Calculated properties

[HSE06 hybrid DFT] K₂Zn₃RhF₁₂ [C2/m, #12]: computed minimum direct band gap = 1.46 eV